Compound  Space group  System  Functional  Remark  Result
tetragonal ordered Sc0.5In0.5N  No. 115  uniaxial strain ε = +1.5% along [001]  WC  -  volume 15 Å³ per atom
tetragonal NbZrSi2As2  No. 99  -  DFT-HSE06  -  formation energy -0.8 eV per atom
KAuP2  Cm  -  DFT-PBEsol  -  lowest optical phonon at the zone centre (negative if imaginary) 69.01 cm⁻¹
Rh2AgSn  Fm-3m  -  DFT-r2SCAN  -  calculated band gap 0.0 eV
hexagonal AgCs3Te  No. 176  -  SevenNet-l3i5 (machine-learned potential)  -  lowest optical phonon at the zone centre (negative if imaginary) -25.22 cm⁻¹
rhombohedral IrBa  No. 166  at 2 GPa  r²SCAN+SOC  -  density of states within about 0.2 eV of the Fermi level 1.161 states/eV per atom; largest spin moment on one atom 0.448 μB; largest orbital moment on one atom, in size 0.107 μB
triclinic Fe4AsP3Te4  No. 1  -  MACE-MPA-0 (machine-learned potential)  -  transverse speed of sound in a polycrystal 3.161 km/s; elastic Debye temperature 402.6 K
Pt3RhCu2Al6  I4mm  -  DFT-PBEsol  -  density of states within about 0.4 eV of the Fermi level 0.348 states/eV per atom; highest zone-centre vibration of the computed cell 342.4 cm⁻¹
monoclinic ordered Hg0.5Zn0.5S  No. 8  -  DFT (LDA)  -  formation energy -0.6 eV per atom
orthorhombic AuLaBaS2Se  No. 63  -  DFT-PBEsol  -  calculated band gap 1.5 eV
orthorhombic ordered Zn0.25Cd0.75S0.25Se0.5Te0.25  No. 38  -  SCAN  -  calculated band gap 0.3 eV
monoclinic ordered Ge0.875Si0.125  No. 8  -  DFT (LDA)  -  calculated band gap 0.2 eV
triclinic PbB2ZrS3O3  No. 1  -  DFT-PBEsol  -  static dielectric constant 20
cubic AlPtW6  No. 200  -  DFT-PBEsol  -  density of states within about 0.2 eV of the Fermi level 0.426 states/eV per atom; shear modulus (Hill average) 148.7 GPa; Young's modulus (Hill average) 382.2 GPa; elastic constant C11 596.8 GPa; elastic constant C12 147.2 GPa; elastic constant C44 112.1 GPa
trigonal WVSi2C4  No. 156  fixed NbWSi2C4 cell  DFT-PBEsol  -  lowest optical phonon at the zone centre (negative if imaginary) 91.67 cm⁻¹
Ag2ZnBr4  I-4  -  HISS+SOC  without LO-TO splitting  highest zone-center phonon 212 cm⁻¹
tetragonal NiLa2P2  No. 139  -1.5% biaxial strain parallel to (100)  DFT-HSE06  -  calculated band gap 0.0 eV
monoclinic Sr2GeSe4  No. 11  fixed Sr2GeS4 cell  DFT-r2SCAN  -  lowest optical phonon at the zone centre (negative if imaginary) -30.42 cm⁻¹; mean electronic relative permittivity 5.999; long-wavelength refractive index (mean over directions) 2.449
CaO4Br2  Ccce  -  DD-RSH-CAM  -  calculated band gap 5.5 eV
rhombohedral GaZnCuSr  No. 160  -  DFT-PBEsol  doubtful  Drude plasma energy (along c) 3.412 eV; resistivity times mean free path, ρλ (along c) 24.02 10⁻¹⁶ Ω m²
tetragonal GaAgGeSe4  No. 82  uniaxial strain ε = +2.4% along [100]  DFT-HSE06  -  volume 26 Å³ per atom
orthorhombic Ni2CuLa2  No. 71  -  r²SCAN+rVV10  -  formation energy -0.2 eV per atom
cubic CuAuYMg  No. 216  -  PET-OMat-S (machine-learned potential)  -  bulk modulus 76 GPa
trigonal Rb6OPo2  No. 164  -  DFT-PBEsol  -  lowest optical phonon at the zone centre (negative if imaginary) 28.53 cm⁻¹
monoclinic SnCu2BeSe2S2  No. 5  -  DFT (LDA)  -  electron effective mass 0.09 electron masses
tetragonal CuBS2  No. 122  +2% biaxial strain parallel to (110)  DFT-r2SCAN  -  strain normal to the (110) plane -1.054 %
rhombohedral SnNiO3  No. 148  -2.25% uniaxial deformation along [11-20], cell otherwise fixed  rigid-ion Morse (force field)  -  lowest optical phonon at the zone centre (negative if imaginary) 156.1 cm⁻¹
hexagonal ErHBr2  No. 194  -  rev-vdW-DF2+U+SOC  -  magnetic moment 0.7 μB per atom
monoclinic AuAg2LiNa2C6  No. 5  -  DFT (LDA)  -  electron effective mass 0.31 electron masses
tetragonal W3Ti2Ta  No. 123  -  MACE-MPA-0 (machine-learned potential)  -  bulk modulus 176 GPa
monoclinic ordered RbLiCdSe0.5S1.5  No. 5  -  DFT-r2SCAN  -  mean electronic relative permittivity 4.214; long-wavelength refractive index (mean over directions) 2.053
tetragonal In2SbBi  No. 122  -  DFT-r2SCAN  -  lowest optical phonon at the zone centre (negative if imaginary) 30.18 cm⁻¹